{"formula": "orthopyroxene magnesium metagermanate", "case": "point defect Al(Ge)", "xc": "the study of a defect (r2SCAN, against HSE06's band edges)", "defect formation energy E_f (E_F at midgap, most favorable chemical potentials) [eV]": 0.90}